DFT results

crystal & symmetry & method & total magnetic moment per atom [μB/atom] \\
\hline
SnZnK₂Se₄ & I4̄2m & DFT (r2SCAN) & 0.00 \\
ZnS₂C₂N₂ & Fdd2 & DFT (r2SCAN) & 0.00 \\
K2Sn2Ge2O7 & P-3m1 & DFT (r2SCAN) & 0.00 \\
Os₂ThGe₂ & P4/nmm & DFT (r2SCAN) & 0.00 \\
Se5O4 & P2 & optB86b-vdW & 0.00 \\
AgBiO2 & P21/m & DFT (r2SCAN) & 0.00 \\
Al₄CuPt₂ & R3̄m & DFT (r2SCAN) & 0.00 \\
NbAu2 & P6/mmm & DFT (r2SCAN) & 0.00 \\
Tl4BeO2F2 & C2 & DFT (r2SCAN) & 0.00 \\
La₃CaH₂ & R3m & DFT (r2SCAN) & 0.00 \\
KTa2S4 & Pmm2 & DFT (r2SCAN) & 0.00 \\
Sc₂CaTe₂Br₄ & C2/m & DFT (r2SCAN) & 0.00 \\
matlockite-type BaIF & P4/nmm & r2SCAN+rVV10 & 0.00 \\
LiBeB2 & Cmcm & r2SCAN+rVV10 & 0.00 \\
TaH₂ & Pnma & DFT (r2SCAN) & 0.00 \\
Na₃SbS₄ & I4̄3m & hybrid DFT (HSE06) & 0.00 \\
RhMgSb & F4̄3m & DFT (LDA) & 0.00 \\
OsCeSi & I4₁md & DFT (PBE) & 0.00 \\
Sn₂MoNb₄Ti & P4̄m2 & DFT (r2SCAN) & 0.00 \\
ScRbSe₄ & P4/nbm & r2SCAN+rVV10 & 0.00 \\
AlNaS₂ & I4̄2d & DFT (r2SCAN) & 0.00 \\
Bi₂TlLi₂ & I4mm & r2SCAN+rVV10 & 0.00 \\
ZrLu₂F₁₀ & Pmma & DFT (r2SCAN) & 0.00 \\
ZnNaPS₄ & I4̄ & hybrid DFT (HSE06) & 0.00 \\